Simulation summary

At the r²SCAN on r²SCAN+rVV10 geometries level, one He atom in vitreous SnO2 (at one cell's bottleneck, in a ring of 4 Sn and 4 O atoms, centred 1.56 Å from the nearest atom of the undisturbed glass, closest contacts He to O 1.96 Å and He to O 2.04 Å) (remark: not checked against measurements; a learned potential made the glass) shows a barrier to permeation (highest point of the easiest path through the glass, relative to the free gas) of 1.85 eV and a barrier to diffusion (highest point of the easiest path through the glass, relative to the lowest site) of 1.51 eV.
According to r²SCAN on r²SCAN+rVV10 geometries, one N2 molecule in vitreous GeSe2 (at the bottleneck of one simulation cell, centered 2.51 Å from the nearest atom of the unperturbed glass, shortest guest–host contact N···Se 2.97 Å) (remark: not checked against measurements; a learned potential made the glass) has a barrier to permeation (highest point of the easiest path through the glass, relative to the free gas) of 0.86 eV and a barrier to diffusion (highest point of the easiest path through the glass, relative to the lowest site) of 0.88 eV.
According to PBE0-D3(BJ) on r²SCAN+rVV10 geometries, one CO molecule in vitreous TiSi2O6 (at one cell's bottleneck, in a ring of 3 Ti, 4 Si and 7 O atoms, centred 2.13 Å from the nearest atom of the undisturbed glass, closest contact C to O 2.46 Å) (remark: not checked against measurements; a learned potential made the glass) has a barrier to permeation (highest point of the easiest path through the glass, relative to the free gas) of 1.12 eV.
At the r²SCAN+rVV10 level, one NH3 molecule in vitreous GeS2 (at the bottleneck of one simulation cell, centered 2.59 Å from the nearest atom of the unperturbed glass, shortest guest–host contact H···S 2.41 Å) (remark: not checked against measurements; a learned potential made the glass; one of the path's saddles is unconfirmed, so the barrier may be too low; a lower path may be missing) shows a barrier to permeation (highest point of the easiest path through the glass, relative to the free gas) of 0.07 eV, a barrier to diffusion (highest point of the easiest path through the glass, relative to the lowest site) of 1.02 eV and a zero-point correction to the barrier to permeation of 0.07 eV.